Formula, Functional, Remark, Result
GaAs(110) (F4̄3m)/Gd₂Ti₂O₇(110) (Fd3̄m) junction, r2SCAN+rVV10, -, ideal work of separation 0.262 J m⁻²; shortest interatomic distance across the interface 1.85 Å; interface dipole Δ 1.11 eV
"IrO₂(110) (P4₂/mnm)/LaMg₃(111) (Fm3̄m) junction, fit 3", r2SCAN+rVV10, -, ideal work of separation 4.66 J m⁻²; shortest interatomic distance across the interface 1.96 Å; contact potential 3.64 eV
Fm-3m LiH(100) on I4/mmm K2MgH4(001), r2SCAN+rVV10, -, ideal work of separation 0.313 J m⁻²; shortest interatomic distance across the interface 2.09 Å; interface dipole Δ 1.40 eV
PbS(100) (Fm3̄m)/AlInAs₂(001) (P4̄m2) [zincblende (100)] junction, r2SCAN+rVV10, -, ideal work of separation 0.776 J m⁻²; shortest interatomic distance across the interface 2.78 Å; interface dipole Δ -0.482 eV
Pnnm NiSb2(110) on P21/c Ca3WO6(10-1), r2SCAN+rVV10, this method failed a lab check: work of separation, ideal work of separation 1.04 J m⁻²
CaS(100) (Fm3̄m)/NiO(100) (Fm3̄m) junction, r2SCAN+rVV10, -, ideal work of separation 0.722 J m⁻²; shortest interatomic distance across the interface 2.60 Å; interface dipole Δ -0.878 eV
YNi₂(100) (Fd3̄m)/LiCl(100) (Fm3̄m) junction, r2SCAN+rVV10, this method failed a lab check: work of separation, ideal work of separation 0.654 J m⁻²
Fm-3m TiN(100) on Fm-3m NaBr(100), r2SCAN+rVV10, this method failed a lab check: work of separation, ideal work of separation 0.360 J m⁻²
R-3m Ba3As2O8(0001) on F-43m CdS(110), r2SCAN+rVV10, -, ideal work of separation 0.363 J m⁻²; shortest interatomic distance across the interface 2.25 Å; interface dipole Δ -1.63 eV
"F-43m BeTe(110) on Cc Ga2Se3(010), fit 2", r2SCAN+rVV10, -, ideal work of separation 0.196 J m⁻²; shortest interatomic distance across the interface 2.25 Å; interface dipole Δ 0.0542 eV
Pt₂B(0001) (P6₃/mmc)/CaS(100) (Fm3̄m) junction, r2SCAN+rVV10, this method failed a lab check: work of separation, ideal work of separation 1.38 J m⁻²
"ZrTe₃(001) (P2₁/m)/GaAs(100) (F4̄3m) junction, fit 2", r2SCAN+rVV10, this method failed a lab check: work of separation, ideal work of separation 0.419 J m⁻²
Fm-3m LiBr(100) on P21/c La2Si2O7(011), r2SCAN+rVV10, -, ideal work of separation 0.824 J m⁻²; shortest interatomic distance across the interface 1.86 Å; interface dipole Δ 2.16 eV
"TiAl₃(001) (I4/mmm)/TiSi₂(010) (Cmcm) junction, fit 2", r2SCAN+rVV10, -, ideal work of separation 3.49 J m⁻²; shortest interatomic distance across the interface 2.48 Å; contact potential -0.901 eV
Y₂C₃(100) (I4̄3d)/CaS(100) (Fm3̄m) junction, r2SCAN+rVV10, this method failed a lab check: work of separation, ideal work of separation 0.808 J m⁻²
MgCl₂(0001) (P3̄m1)/InSb(110) (F4̄3m) junction, r2SCAN+rVV10, -, ideal work of separation 0.138 J m⁻²; shortest interatomic distance across the interface 3.76 Å; interface dipole Δ -0.0913 eV
La₂O₃(110) (Ia3̄)/BaTiO₃(010) (Amm2) junction, r2SCAN+rVV10, -, ideal work of separation 1.92 J m⁻²; shortest interatomic distance across the interface 1.90 Å; interface dipole Δ -1.64 eV
P4132 Nb3Al2C(110) on P42/mnm MnF2(110), r2SCAN+rVV10, this method failed a lab check: work of separation, ideal work of separation 1.27 J m⁻²
Ti(101̄0) (P6₃/mmc)/ZrO₂(110) (P2₁/c) junction, r2SCAN+rVV10, this method failed a lab check: work of separation, ideal work of separation 2.77 J m⁻²
CdF₂(111) (Fm3̄m)/ScPO₄(100) (I4₁/amd) junction, r2SCAN+rVV10, -, ideal work of separation 1.09 J m⁻²; shortest interatomic distance across the interface 1.99 Å; interface dipole Δ -0.300 eV
InGaN₂(110) (Pmc2₁) [wurtzite (10-10)]/YCuO₂(101̄0) (P6₃/mmc) junction, r2SCAN+rVV10, -, ideal work of separation 1.17 J m⁻²; shortest interatomic distance across the interface 2.32 Å; interface dipole Δ -0.0667 eV
Fm-3m NaCl(100) on Fdd2 Ba3P4(010), r2SCAN+rVV10, -, ideal work of separation 0.303 J m⁻²; shortest interatomic distance across the interface 2.94 Å; interface dipole Δ 0.182 eV
"Ba₂Nb₅O₉(001) (P4/mmm)/BaSnO₃(100) (Pm3̄m) junction, fit 2", r2SCAN+rVV10, this method failed a lab check: work of separation, ideal work of separation 1.49 J m⁻²
Fm-3m Xe(100) on Pm-3m Ca3BiN(100), r2SCAN+rVV10, -, ideal work of separation 0.133 J m⁻²; shortest interatomic distance across the interface 3.51 Å; interface dipole Δ -0.469 eV